Formula	Symmetry	System	Theory	Hole mass (harmonic mean over directions) [m_e]
BiNbO4	No. 36	uniaxially strained by +1% along [010]	LAK	1.517
Hg2Pb2SSe3	P3m1	-	r2SCAN	0.209